Simulation summary

We ran r²SCAN on LaCu₃ [Pnma] and found that its average Bader volume per La atom is 21.8 Å3 and its average Bader volume per Cu atom is 16.1 Å3. We ran r²SCAN+U on CaAg₂CoF₆ [P2₁/c] and found that its average Bader volume per Ag atom is 19.0 Å3, its average Bader volume per Ca atom is 11.3 Å3, its average Bader volume per Co atom is 9.0 Å3 and its average Bader volume per F atom is 13.3 Å3. When Co(NO3)2·2H2O [P21/c] is calculated with r²SCAN+U+rVV10, the average Bader volume per Co atom is 9.1 Å3, the average Bader volume per N atom is 5.6 Å3, the average Bader volume per H atom is 1.9 Å3 and the average Bader volume per O atom is 14.0 Å3. When TiIr [Amm2] is calculated with r²SCAN, the average Bader volume per Ti atom is 9.0 Å3 and the average Bader volume per Ir atom is 20.9 Å3. When CoIr2Ga4 [R-3m] is calculated with r²SCAN, the average Bader volume per Co atom is 11.2 Å3, the average Bader volume per Ir atom is 21.2 Å3 and the average Bader volume per Ga atom is 12.3 Å3. We ran r²SCAN on BaCuZn [P6₃/mmc] and found that its average Bader volume per Ba atom is 29.2 Å3, its average Bader volume per Cu atom is 25.1 Å3 and its average Bader volume per Zn atom is 24.8 Å3. We ran r²SCAN on Ag₃AuF₈ [C222] and found that its average Bader volume per Ag atom is 18.1 Å3, its average Bader volume per Au atom is 16.2 Å3 and its average Bader volume per F atom is 15.2 Å3. When Fe₄Co₃ [I4/mmm] is calculated with r²SCAN, the average Bader volume per Fe atom is 11.1 Å3 and the average Bader volume per Co atom is 11.9 Å3. When TlPbSnBr₅ [C2/c] is calculated with r²SCAN+rVV10, the average Bader volume per Tl atom is 33.8 Å3, the average Bader volume per Pb atom is 25.8 Å3, the average Bader volume per Sn atom is 25.2 Å3 and the average Bader volume per Br atom is 38.9 Å3. When CaCu3Ni4O12 [Im-3] is calculated with r²SCAN+U, the average Bader volume per Ca atom is 10.4 Å3, the average Bader volume per Cu atom is 8.5 Å3, the average Bader volume per Ni atom is 7.1 Å3 and the average Bader volume per O atom is 10.0 Å3. When Ba2InTeO6 [Fm-3m] is calculated with r²SCAN, the average Bader volume per Ba atom is 22.6 Å3, the average Bader volume per In atom is 11.6 Å3, the average Bader volume per Te atom is 10.3 Å3 and the average Bader volume per O atom is 13.6 Å3. When ScSb₂S₄Br [C2/m] is calculated with r²SCAN+rVV10, the average Bader volume per Sc atom is 10.2 Å3, the average Bader volume per Sb atom is 22.4 Å3, the average Bader volume per S atom is 26.6 Å3 and the average Bader volume per Br atom is 36.2 Å3. We ran r²SCAN on SrCo6Ga12 [R-3m] and found that its average Bader volume per Sr atom is 19.4 Å3, its average Bader volume per Co atom is 14.1 Å3 and its average Bader volume per Ga atom is 15.4 Å3. We ran r²SCAN on Rh₆Zn₅Al [Cmmm] and found that its average Bader volume per Rh atom is 17.0 Å3, its average Bader volume per Zn atom is 10.4 Å3 and its average Bader volume per Al atom is 5.3 Å3. We ran r²SCAN+rVV10 on BaYNiTe₃ [C2/m] and found that its average Bader volume per Ba atom is 27.9 Å3, its average Bader volume per Y atom is 15.9 Å3, its average Bader volume per Ni atom is 16.3 Å3 and its average Bader volume per Te atom is 40.9 Å3. We ran r²SCAN on Ni₄Ga₃Al [P4/mmm] and found that its average Bader volume per Ni atom is 13.4 Å3, its average Bader volume per Ga atom is 11.9 Å3 and its average Bader volume per Al atom is 5.7 Å3. We ran r²SCAN+rVV10 on C₁₂H₁₂N₆O₄ [P1̄] and found that its average Bader volume per C atom is 8.6 Å3, its average Bader volume per H atom is 6.1 Å3, its average Bader volume per O atom is 16.2 Å3 and its average Bader volume per N atom is 14.0 Å3. We ran r²SCAN on YSc3(BO3)4 [R32] and found that its average Bader volume per Y atom is 13.4 Å3, its average Bader volume per Sc atom is 8.4 Å3, its average Bader volume per B atom is 1.5 Å3 and its average Bader volume per O atom is 14.3 Å3. We ran r²SCAN on Zr₂MoNi [P4/mmm] and found that its average Bader volume per Zr atom is 14.8 Å3, its average Bader volume per Mo atom is 21.5 Å3 and its average Bader volume per Ni atom is 18.8 Å3. When Na₂Y₂HfS₆ [C2/m] is calculated with r²SCAN, the average Bader volume per Na atom is 9.5 Å3, the average Bader volume per Y atom is 14.2 Å3, the average Bader volume per Hf atom is 12.3 Å3 and the average Bader volume per S atom is 33.2 Å3. When Hf₃ZrAl₂ [Fmm2] is calculated with r²SCAN, the average Bader volume per Hf atom is 20.3 Å3, the average Bader volume per Zr atom is 18.2 Å3 and the average Bader volume per Al atom is 21.8 Å3. When ZnMnCl4 [P2/m] is calculated with r²SCAN+U+rVV10, the average Bader volume per Zn atom is 10.3 Å3, the average Bader volume per Mn atom is 11.1 Å3 and the average Bader volume per Cl atom is 27.5 Å3. We ran r²SCAN on Zr₃Ru [P4/mmm] and found that its average Bader volume per Zr atom is 19.0 Å3 and its average Bader volume per Ru atom is 23.4 Å3. We ran r²SCAN on Y2CoSn6 [Cmmm] and found that its average Bader volume per Y atom is 17.3 Å3, its average Bader volume per Co atom is 14.7 Å3 and its average Bader volume per Sn atom is 28.0 Å3.